DFT results

substitutional magnesium on an titanium site in a-Ti<sub>35</sub>Al<sub>15</sub>N<sub>50</sub>, site average by DFT-r2SCAN (remark: not checked against measurements; a learned potential made the glass) -> substitutional defect formation energy (bulk Mg and bulk Ti reservoirs) 1.02 eV